trigonal GeO6SrTe (P312, #149), gap: own by PBEsol, with independent particles => maximum principal long-wavelength index of refraction 1.98, oscillator energy in the single-oscillator model of refractive index dispersion 8.0 eV
monoclinic CaO12Sr3Ti4 (C2, #5) by r²SCAN with the gap of HSE06, with independent particles => maximum principal long-wavelength index of refraction 2.22, oscillator energy in the single-oscillator model of refractive index dispersion 7.3 eV
Ag2MgSnTe4 (I-42m) by r²SCAN with the gap of HSE06, with independent particles => maximum principal long-wavelength index of refraction 3.05, oscillator energy in the single-oscillator model of refractive index dispersion 2.7 eV
rhombohedral Ag2O11Ta4 (R-3c, #167) by r²SCAN with the gap of HSE06, with independent particles => maximum principal long-wavelength index of refraction 2.26, oscillator energy in the single-oscillator model of refractive index dispersion 7.7 eV
SrLaMgTaO6 (Pc) by r²SCAN with the gap of HSE06, with independent particles => maximum principal long-wavelength index of refraction 2.01, oscillator energy in the single-oscillator model of refractive index dispersion 9.9 eV
monoclinic HgO4Te (C2/c, #15), gap: own by r²SCAN, with independent particles => maximum principal long-wavelength index of refraction 2.19, oscillator energy in the single-oscillator model of refractive index dispersion 6.8 eV
BaCu2SnS4 (P3121) by r²SCAN+rVV10 with the gap of HSE06, with independent particles => maximum principal long-wavelength index of refraction 2.65, oscillator energy in the single-oscillator model of refractive index dispersion 4.2 eV
tetragonal Ba4KOSb3 (I4/mcm, #140) by r²SCAN with the gap of HSE06, with independent particles => maximum principal long-wavelength index of refraction 2.68, oscillator energy in the single-oscillator model of refractive index dispersion 3.9 eV